## SiH2F2 adsorbate on Ru/Si-terminated RuSi(110) in the CsCl structure
optB88-vdW//rev-vdW-DF2 results
remark: the same calculation in rev-vdW-DF2 missed its lab check; some starts fell apart, so it may be short-lived
adsorption energy (negative if bound): -1.43 eV
formation energy (against HF(g), SiH4(g) and H2(g)): -4.01 eV

## Si-terminated PtSi(011) slab (axes b < a < c) carrying adsorbed CH3Cl
r2SCAN+rVV10//rev-vdW-DF2 results
remark: the same calculation in rev-vdW-DF2 missed its lab check
adsorption energy (negative if bound): -0.43 eV
formation energy (against CH4(g), HCl(g) and H2(g)): 0.52 eV